Calculated properties

Calculations on the (1 1 0) facet of V8Ru in I4/mmm, no. 139 (12.6 Å film) with MACE-MPA-0 (machine-learned potential) yield a surface energy of 2.64 J/m2.
With r2SCAN, we obtain for Si substituting for Fe (site 1 of 3) in FeGa in R-3m (1 in 13) a density of states within about 0.4 eV of the Fermi level of 0.488 states/eV per atom, a spin polarisation near the Fermi level of -50.79 %, a net spin moment of the cell of 25.99 μB and a largest spin moment on one atom of 2.423 μB.
Calculations on the (11-20) surface of Ag4Al3 in R3m (7.3 Å film) with SCAN+rVV10 (remark: doubtful: it includes the strain energy of another functional's geometry) yield a surface energy of 1.23 J/m2.
Calculations on V substituting for Li in LiLa2FeO6 in R-3 (1 in 4) with r2SCAN (remark: not the ground state; doubtful: the run may have ended in a false, metastable or unconverged electronic or spin state) yield a calculated widest gap near the Fermi level of 0.987 eV and a calculated gap between filled and empty levels of 0.000 eV.
Calculations on the (0 0 1) facet of YPdGe2 in Cmcm, no. 63 (4.3 Å film) with mBEEF yield a work function of 4.43 eV.
With r2SCAN, we obtain for a neutral Sc vacancy (13-fold site) in Sc3Rh2Ag in P4/mmm (24-atom cell) a density of states within about 0.4 eV of the Fermi level of 0.544 states/eV per atom.
With r2SCAN, we obtain for ordered Na0.5Li0.5O in P63/mmc, no. 194 an electron effective mass of 0.59 m_e.
With rVV10, we obtain for TaSn2S4Se2 in C2/m, no. 12 (remark: without LO-TO splitting) a highest zone-center phonon of 311 cm-1.
With HSE06, we obtain for a neutral Sc vacancy (site 5 of 6) in YSc6GaN8 in Pmm2 (32-atom cell) (remark: doubtful: the moment doesn't fit the electron count, so bands are partly filled on this k-mesh) a calculated widest gap near the Fermi level of 0.545 eV, a calculated gap between filled and empty levels of 0.000 eV, a net spin moment of the cell of 2 μB and a largest spin moment on one atom of 0.576 μB.
With PBEsol, we obtain for LaAg5F8 in I-4m2, no. 119 a shear modulus (Hill average) of 9.81 GPa, a Young's modulus (Hill average) of 28.16 GPa, an elastic constant C11 of 77.15 GPa and an elastic constant C12 of 58.42 GPa.
With PET-MAD-S 1.6+D3(BJ) (machine-learned potential), we obtain for a neutral S vacancy (site 4 of 4) in SnPt2S4Se2 in P3m1 (36-atom cell, from the pure elements) a formation energy of 2.79 eV.
With LDA, we obtain for the (1 0 0) facet of Ca4BiTe2I in I4/mmm, no. 139 (9.5 Å film) an electron affinity of 3.17 eV.
Calculations on Fe substituting for Co in CoPtNi2 in I4/mmm (1 in 8) with r2SCAN yield a lattice constant a of 3.628 Å, a lattice constant c of 7.294 Å, a mean distance from the doped site to its 12 nearest neighbours of 2.577 Å and a change in volume per atom of 0.413 %.
With PBEsol, we obtain for CsHg2TlTe4 in I222, no. 23 an onset of strong absorption (10 per μm) of 1.456 eV, a reflectance at 589 nm of 37.91 %, a refractive index at 589 nm of 3.775, a refractive index at 193 nm of 1.298 and an extinction coefficient at 193 nm of 1.686.
With HSE06, we obtain for K2Cu3Ge5O14 in P-1 a calculated widest gap near the Fermi level of 3.499 eV, a calculated gap between filled and empty levels of 3.499 eV and a largest spin moment on one atom of 0.757 μB.
With HISS, we obtain for a Si substitutional on Al (next to 6 Al, 2 Cu and 4 W) in W2RuCuAl4 in Pmm2, no. 25 (1 in 16) (remark: doubtful: the cells may differ in a second way, such as a distortion that only some of them made, so their differences needn't come from the stated change) a density of states within about 0.4 eV of the Fermi level of 0.269 states/eV per atom.